W2C in P-31m, dissolved V, rich limits set by the pure elements or spontaneous vacancies, ignoring other compounds
functional: RPBE on r2SCAN geometries
remark: the same calculation in r2SCAN missed its lab check
equilibrium Ea for W-vacancy-assisted diffusion from the ground-state site, W-rich: 3.94 eV
equilibrium activation energy for diffusion by the W vacancy mechanism, relative to its most stable site (C-rich limit): 3.89 eV